Cl/Si(100)-(2×1) (1 ML, one Cl per dimer atom), C atom (in C4H8O; bonded to 2 H and 2 C; one of 2 alike) of reacted butanal (inserted into a surface Si-Si bond), coverage = 0.85/nm2
functional: HSE06 ΔSCF on r2SCAN+rVV10 geometries
remark: not checked against measurements; other products may be lower
core-level C 1s binding-energy shift (relative to C bonded to 2 H and 2 C in gaseous butanal, a mean over 2 such atoms): -1.27 eV

reaction SnCl₂(g) + SiH₂Cl₂(g) → Sn(SiHCl₂)Cl(g) + HCl(g)
functional: r2SCAN-D4//ωB97X-D3(BJ)
remark: not checked against measurements
reaction enthalpy ΔHr (298 K): 130.9 kJ mol⁻¹

c-BN, C-for-N substitution paired with a Be-for-B substitution (C(N)–Be(B)), defect charge of 0
functional: DFT (r2SCAN)
average Bader charge of 3 B atoms 2.0 Å from the defect center: 2.12 e
average Bader charge of 3 N atoms 2.0 Å from the defect center: -2.22 e
average Bader charge of 2 B atoms 2.7 Å from the defect center: 2.20 e
average Bader charge of 3 N atoms 3.2 Å from the defect center: -2.10 e
average Bader charge of 3 B atoms 3.2 Å from the defect center: 2.19 e

4H-SiC(0001̄) with one H on each top C atom, after adsorbing 2.0 HF per nm², 0.98 nm² surface cell
functional: r2SCAN+rVV10
remark: a rebuilt layer, which a real surface needn't reach; on the hexagonally stacked one of this polytype's two terraces
N_broken (back bonds, per cell): 2

reaction Ni(dmap)2* → Ni(dmap)* + dmap* on Ni/Si-terminated NiSi(111) precovered with 3.9 CH3 per nm², 1.54 nm² cell, dmap: 1-dimethylamino-2-propoxide
functional: harmonic transition-state theory on r2SCAN+rVV10//rev-vdW-DF2
remark: the same calculation in rev-vdW-DF2 missed its lab check on clean surfaces' barriers; the barrier may be far too high, as the path may not begin at the reactant's lowest pose; the saddle has no imaginary mode on a rigid slab; the layer rearranges into a higher form than its reference, and a lower one may exist; DFT didn't follow the whole path; may be too fast, as any rise to the separated fragments isn't counted
log10 γ (reaction probability per gas-phase collision with the surface, no blocking by the layer, 300 °C): -3.0

the Si vacancy on Si-terminated ThSi2-type LaSi2(101), top atoms shifted to the lowest form found in the cut's own cell
functional: PBEsol + transition-state theory with r2SCAN vibrations
remark: the same calculation in r2SCAN missed its lab check on pure metals' adatoms; this form of the face wouldn't be stable in equilibrium
log10 of the defect diffusion coefficient along [010] in cm²/s at 300 °C: -8.7
log10 of the surface mass-transport diffusivity δD (cm³/s) at 100 °C along [010], stoichiometric crystal: -23.7
log10 of the surface mass-transport diffusivity δD (cm³/s) at 300 °C along [010], stoichiometric crystal: -19.4
log10 of the surface mass-transport diffusivity δD (cm³/s) at 400 °C along [010], stoichiometric crystal: -18.1

reaction Ir(Me-amd)(CO)2* + O* → Ir(CH3NC(CH3)NCH2)(CO)2* + OH* on Ir(111) precovered with 7.4 O per nm², 1.61 nm² cell, Me-amd: N,N'-dimethylacetamidinate
functional: harmonic transition-state theory on r2SCAN+rVV10//rev-vdW-DF2
remark: the same calculation in rev-vdW-DF2 missed its lab check on clean surfaces' barriers; may be too fast, as any rise to the separated fragments isn't counted
log10 of the forward rate constant in site⁻¹ s⁻¹ at 200 °C and unit coverages: 3.5
log10 of the forward rate constant in site⁻¹ s⁻¹ at 300 °C and unit coverages: 5.5
log10 of the forward rate constant in site⁻¹ s⁻¹ at 400 °C and unit coverages: 6.9

NiAl in Pm-3m, randomly placed Cl atoms on Ni sites, 11.8 per 100 lattice sites, or 24% of the Ni sites
functional: DFT (PBEsol)
remark: the lattice partly rebuilt itself on relaxing; a cell changed shape, which a film might not allow
typical nearest-neighbor distance d(Cl–Cl): 2.97 angstrom
typical separation of Cl from its nearest Ni neighbour: 2.37 angstrom
typical separation of Cl from its nearest Al neighbour: 2.31 angstrom
typical nearest-neighbor distance d(Ni–Ni): 2.68 angstrom
typical separation of Ni from its nearest Al neighbour: 2.38 angstrom
typical nearest-neighbor distance d(Al–Al): 2.71 angstrom